Si diffusion along the (11-23)[1-100] symmetric tilt grain boundary in hcp Ru was studied in RPBE (remark: the same calculation in r2SCAN missed its lab check), where its Si–V pair migration energy along [11̄00] (Ru sites) equals 1.34 eV, its Si–V pair migration energy along [112̄2̄] (Ru sites) equals 1.34 eV, its silicon interstitial or interstitialcy migration barrier in the [11̄00] direction equals 0.89 eV and its silicon interstitial or interstitialcy migration barrier in the [112̄2̄] direction equals 1.92 eV.